Calculated properties

When the reaction O-[C3H9Si]* + SiH(NMe2)3 → O-SiH(NMe2)2* + [C3H9Si]NMe2 (SiH(NMe2)3 = tris(dimethylamino)silane) at a full inhibitor layer of (dimethylamino)trimethylsilane (bound by SiMe3(NMe2) + H* → SiC3H9* + C2H7N; 0.7 per nm²) on SiOCH, modeled as methylated amorphous SiO2 with 2.8 Si-CH3 and 1.4 OH per nm² (1.45 nm² slab cell, gas phase at 10 Pa) is calculated with transition-state theory on ωB97M-V//r²SCAN+rVV10 (remark: not checked against measurements; from a constrained structure, not a true saddle; one patch of a glass that a learned potential made; the slab may have a lower form; with estimated vibrations), the Arrhenius activation energy referenced to the adsorbed state at 250 °C is 1.79 eV, the log10 of the forward rate constant from the adsorbed state (s⁻¹) at 250 °C is -6.1, the log10(k_−1/s⁻¹) for the reverse step at 250 °C is -1.0 and the base-10 logarithm of the reactive sticking coefficient, 250 °C is -17.4.

We ran transition-state theory on r²SCAN+rVV10 on the reaction O-[C3H9Si]* + HfCl4 → O-HfCl3* + [C3H9Si]Cl at a full inhibitor layer of (dimethylamino)trimethylsilane (bound by SiMe3(NMe2) + H* → SiC3H9* + C2H7N; 3.1 per nm²), less one molecule per cell, on hydroxyl-covered (-111) face of monoclinic-phase HfO2 with 2.3 singly coordinated and 2.3 bridging OH species per nm² (1.31 nm² slab cell, gas phase at 10 Pa) (remark: not checked against measurements; the reference layer relaxed to a lower form; with estimated vibrations) and found that its base-10 logarithm of the Arrhenius A factor for reaction from the adsorbed precursor state in s⁻¹ at 250 °C is 13.1 and its log10 of the forward rate constant from the adsorbed state (s⁻¹) at 250 °C is -1.3.

When tris(tert-butoxy)(hydroxy)silane adsorbed on a full inhibitor layer of aniline (bound by aniline → C6H6N* + ½ H2; 1.9 per nm²) on bare (0001) face of ruthenium (1.57 nm² supercell) is calculated with rev-vdW-DF2//r²SCAN+rVV10 (remark: not checked against measurements), the energy change on adsorption of the intact molecule (negative if bound) is -1.37 eV.

We ran optB88-vdW//r²SCAN+rVV10 on the reaction Ru(C6H6)(chd) → C12H13Ru* + H* (by C-H scission; Ru(C6H6)(chd) = (benzene)(1,3-cyclohexadiene)ruthenium) on TiN(111) covered by a complete O layer continuing the N sublattice, with H on one third of the O atoms (0.93 nm² supercell) (remark: not checked against measurements; other bonds change too) and found that its energy of the adsorbed products relative to the separated reactants is 0.91 eV.

When the reaction MoO2Cl2 → MoOCl2* + O* at a full inhibitor layer of butanethiol (bound by BuSH → C4H9S* + ½ H2; 6.1 per nm²) on bare (110) face of tungsten (1.48 nm² supercell) is calculated with r²SCAN+rVV10 (remark: the inhibitors move aside, over an unknown barrier), the net Bader charge of the reacting Mo atom at the TS is 1.19 e and the net Bader charge of the reacting O atom at the TS is -1.14 e.

When the reaction [C4H9S]* + MoO2Cl2 → Cl* + [C4H9S]MoO2Cl at a full inhibitor layer of butanethiol (bound by BuSH → C4H9S* + ½ H2; 6.1 per nm²), less one molecule per cell, on bare (111) face of copper (1.48 nm² slab cell, gas phase at 10 Pa) is calculated with transition-state theory on r²SCAN+rVV10 (remark: not checked against measurements; from a constrained structure, not a true saddle; the top may be a constrained point on the way into the layer; with estimated vibrations), the base-10 logarithm of the Arrhenius A factor for reaction from the adsorbed precursor state in s⁻¹ at 400 °C is 13.2.

We ran transition-state theory on rev-vdW-DF2//r²SCAN+rVV10 on the reaction [C6H6N]H* + Hf(NMe2)4 → [C6H6N]Hf(NMe2)3* + HNMe2 (Hf(NMe2)4 = tetrakis(dimethylamido)hafnium) at a full inhibitor layer of aniline (bound by aniline → aniline*; 0.9 per nm²) on amorphous Al2O3 with 7.2 F per nm² (1.11 nm² cell, gas at 10 Pa) (remark: not checked against measurements; an unconfirmed saddle; one patch of a glass that a learned potential made; the slab has a lower form; with estimated vibrations) and found that its Arrhenius activation energy referenced to the adsorbed state at 250 °C is 0.43 eV, its log10 of the forward rate constant from the adsorbed state (s⁻¹) at 250 °C is 9.0, its log10(k_−1/s⁻¹) for the reverse step at 250 °C is 8.3 and its base-10 logarithm of the reactive sticking coefficient, 250 °C is -1.2.

We ran r²SCAN+rVV10 on the reaction Ru(cymene)(chd) → C16H21Ru* + H* (by C-H scission; Ru(cymene)(chd) = (1,3-cyclohexadiene)(p-cymene)ruthenium) on bare (110) face of molybdenum (1.12 nm² supercell) (remark: this method missed its lab check on barriers; crowded by its periodic images; the adsorbed molecule has a nearly broken bond) and found that its reaction barrier from the adsorbed state is 1.83 eV.

We ran transition-state theory on ωB97M-V//r²SCAN+rVV10 on the reaction MoH(C5H5)2* + H2 → MoH2(C5H5)* + CpH on β-Si3N4(0001) with 6.0 OH and 6.0 NH per nm², carrying the product of O-H* + MoCp2H2 → O-MoH(C5H5)2* + H2 (1.50 nm² slab cell, gas phase at 10 Pa) (remark: not checked against measurements; the slab has a lower form; with estimated vibrations) and found that its log10 of the net rate per site in s⁻¹ at 150 °C, ignoring competing reactions is -28.5, its log10 of the net rate per site in s⁻¹ at 250 °C, ignoring competing reactions is -22.6, its log10 of the net rate per site in s⁻¹ at 350 °C, ignoring competing reactions is -18.6 and its log10 of the net rate per site in s⁻¹ at 450 °C, ignoring competing reactions is -15.7.